Computed values

PBEsol predicts that orthorhombic Ag1 Au7 In3 Ni5 (space group Amm2) has a ΔHf of 0.0 eV/atom.